HfO8Si2Sn [Imm2] by TASK => calculated band gap 4.80 eV